DFT results

Q: What does rev-vdW-DF2//r2SCAN+rVV10 give for the reaction C-H* + RuO4 → C-(RuO4·H)* on α-cristobalite SiO2(101) with 4.9 OCH3 per nm² (1.63 nm² cell) (remark: not checked against measurements)?
A: The reaction energy (from the separated reactants to the adsorbed products, with the surface annealed) is -1.32 eV.

Q: What does r2SCAN+rVV10 give for the reaction O-[C3H9Si]* + HfCl4 → O-HfCl3* + [C3H9Si]Cl at a full inhibitor layer of (dimethylamino)trimethylsilane (bound by SiMe3(NMe2) + H* → SiC3H9* + C2H7N; 2.8 per nm²), less one molecule per cell, on wurtzite-structure (B4) CoO(0001) with 5.7 bridging OH per nm², standing in for the native oxide of cobalt (in-plane cell area 1.40 nm²) (remark: not checked against measurements)?
A: The reaction energy (from the separated reactants to the adsorbed products) is -1.86 eV and the reaction energy (from the separated reactants to the separated products) is -1.37 eV.